Computed values

1. beta-trisilicon tetranitride, Os-on-Si substitution, total magnetic moment 1 μB for q = +1 and 0 μB for q = 0: DFT (r2SCAN) ΔQ (+1/0) 1.65 amu^½ Å, maximum atomic displacement between charge states +1 and 0 0.10 angstrom
2. ZrO₂(-111) (monoclinic, fluorinated surface, 18.0 F/nm²), ligand transfer F* + Si(CH3)4 → CH3* + SiF(CH3)3, which hands CH3 to a top Zr atom (originally bonded to 5 F and 3 O), 1.33 nm^2 surface supercell: RPBE//r2SCAN+rVV10 (remark: not checked against measurements; the starting site has a lower form; the surface is metastable, as it has a lower form) adsorption energy of the unreacted molecule (negative = exothermic) 0.28 eV, ΔE_rxn (separated reactants → separated products, lowest-energy surface configuration found) 0.85 eV
3. the gas-phase dissociative ionization e⁻ + RuH(CO) → Ru(CO)⁺ + H + 2 e⁻: B2GP-PLYP-D3(BJ)//ωB97X-D3(BJ) (remark: not checked against measurements) Eth (thermochemical, 0 K) 10.41 eV
4. HfO₂ in the tetragonal P42/nmc structure with Sm replacing 12.5% of the cations, charge-balanced by vacancies on 3.12% of the O sites, σ = 0, single SQS configuration, Hf₂₈Sm₄O₆₂: r2SCAN+rVV10 (remark: this method missed its lab check; the tetragonal cell is distorted, and is tetragonal only on average; nearer to cubic than to tetragonal) εr^S (static, mean) 30.0, lowest principal low-frequency permittivity at constant strain, electronic plus ionic 24.4, intermediate principal static dielectric constant at constant strain 28.9, greatest principal value of the static relative permittivity tensor at zero strain change 36.6
5. amorphous InGaZnO4 (cooled at 270 K/ps), O atom (bonded to 2 In, 1 Ga and 1 Zn at 1.96 to 2.23 Å), defect-free, quenched sample 7: DFT (r2SCAN) (remark: such values missed their lab check; a learned potential made the glass) C_Q(¹⁷O) -4.13 MHz, η (EFG) 0.76
6. reaction CHC* → CH* + C* on Al/Sc-terminated Al3Sc(111) precovered with 13.8 N per nm², cell cross-section 1.16 nm^2: rev-vdW-DF2 (remark: this method missed its lab check on clean surfaces' barriers; the surface itself rearranges; the layer rearranges into a lower form than its reference; the layer has a lower arrangement that the search missed; the barrier may be too high, as the path starts above the reactants' lowest state; counts from the reactant's rearranged layer; the top may be too high, as its layer is in a higher form than the reactant's; the layer is metastable) ETS − EIS, with the adsorbed reactant as initial state 2.83 eV
7. gas-phase negative ion formation via e⁻ + CH₂ → CH⁻ + H: r2SCAN-D4//ωB97X-D3(BJ) (remark: not checked against measurements) Eth (thermochemical, 0 K) 3.16 eV
8. non-crystalline SiOCN with 11 atom % H (represented by Si₄₀O₄₀N₁₈C₁₀H₁₄), reaction Si-N + H2O → Si-OH + H-N of one molecule with one Si-N bond, at a single typical bond 1.73 Å long, where the attacked Si has 2 Si–O, 1 Si–N and 1 Si–C bonds and the leaving N has 3 N–Si bonds, the reacting one at 116° and 118° to the others: r2SCAN+rVV10 (remark: this method missed its lab check on reaction energies; the glass is a bond-switching model; the attacked bond doesn't fully break) reaction Gibbs energy at 25 °C and 1 bar partial pressure of each gas 1.45 eV, reaction Gibbs energy at 400 °C and 1 bar partial pressure of each gas 2.11 eV, reaction Gibbs energy at 900 °C and 1 bar partial pressure of each gas 2.94 eV
9. amorphous HfO2 with 6.7 OH per nm², dimethylbis(methylcyclopentadienyl)hafnium adsorbed on a full inhibitor layer of acetic acid (bound by AcOH + OH* → C2H3O2* + H2O; 6.7 per nm²), 1.19 nm² cell, gas at 10 Pa: transition-state theory on ωB97M-V//r2SCAN+rVV10 (remark: not checked against measurements; one patch of a glass that a learned potential made; with estimated vibrations) log10(θ) at adsorption-desorption equilibrium for the intact molecule, 250 °C, reactions ignored -5.8
10. GaMe3 adsorbed on amorphous SiO2 with 4.1 Si-CH3 per nm², coverage 0.69 per nm², reacted: split into GaC2H6 (on O) and CH3 (on Si), 1 Ga-C bond opened: ωB97M-V//r2SCAN+rVV10 (remark: not checked against measurements; one small patch, and a learned potential made the glass; other products may be lower) reactive adsorption energy E_ads vs. gas-phase adsorbate (more negative = stronger binding) -1.38 eV
11. gas-phase unimolecular decomposition of the AlHCl₂ cation to AlHCl + Cl⁺: ωB97M-V//ωB97X-D3(BJ) (remark: not checked against measurements) ΔE of dissociation at 0 K 6.97 eV
12. the aqueous cleavage of the Si-Si bond of Si(SiH3)2(OH)-SiH3 (a cluster model of silicon) by HF2⁻, no further explicit waters, etchant at 1 mol/L, associative path: PBE0-D3(BJ)/SMD//B3LYP-D4 (remark: this method missed its lab check; the change with temperature is unreliable; with so few waters the separated reactants lie too high, so the etchant seems too reactive) log10 k (Eyring, per bond, k in s⁻¹, 80 °C, 1 M etchant) 1.4
13. atomic F adsorbed on GaN(10-10), with one F on each top Ga and one H on each top N, surface coverage 1.01 /nm²: RPBE-D3//r2SCAN+rVV10 (remark: not checked against measurements; the program warned about an electronic state; a self-trapped state could be lower; the gap nearly closes, so it's sensitive to the cell and method) adsorption energy E_ads (negative = exothermic) -1.44 eV, adsorption energy relative to ½ F₂ -0.46 eV
14. beta-gallium sesquioxide in C2/m, N-on-O substitution, O site with 4 Ga ligands, mean bond length 2.01 Å, net spin moment 1 μB when the charge is 0 and 0 μB when it is -1, metastable geometry at charge 0: DD-r2SCAN (remark: such values missed their lab check) vertical optical emission energy, conduction band to defect, charge 0 before capture 1.30 eV, vertical optical transition energy for electron ionization at q = -1 4.38 eV
15. Mg grown pseudomorphically on clean TiN(111) with Ti termination: r2SCAN+rVV10 lattice misfit of the film to the substrate, relative to the film's own hcp (0001) (positive = film under tensile strain) -6.0 %
16. SiH₂N(CH₃)₂* dissociation into SiHN(CH₃)₂* and H* on the Si-terminated C49-TiSi₂(021) surface (a < c < b): RPBE//rev-vdW-DF2 ETS − EIS, with the adsorbed reactant as initial state 0.19 eV